Computed values

Within HSE06, TlAsO3 in R-3 is found to have a theoretical band gap of 3.82 eV.